compound  system  method  remark  smallest pseudocubic lattice constant [angstrom]  intermediate pseudo-cubic cell parameter [angstrom]  maximum pseudocubic lattice parameter [angstrom]
Gd-substituted polar orthorhombic HfO₂ with Gd on 12.5% of cation sites and 3.12% of the O sites vacant to compensate it  epitaxially strained to the (111) plane of the polar phase at +2% biaxial strain, in its own lowest-energy orientation, single Hf₂₈Gd₄O₆₂ SQS  LDA  not checked against measurements  5.068  5.097  5.223
antipolar Pbca-HfO₂ with 6.25% of the host cations replaced by scandium and 6.25% by phosphorus  zero stress, one Hf₂₈Sc₂P₂O₆₄ special quasirandom structure (SQS)  LDA  not checked against measurements  4.966  5.018  5.145
non-polar orthorhombic (Pbcn) HfO2 with S on 1.56% of the anion sites  stress-free, Hf32O63S cell  r²SCAN  not checked against measurements  4.927  5.232  5.747
antipolar Pbca-ZrO₂ with 6.25% of the host cations replaced by zinc and 6.25% by tungsten  zero stress, one Zr₂₈Zn₂W₂O₆₄ special quasirandom structure (SQS)  PBEsol  not checked against measurements  5.002  5.060  5.226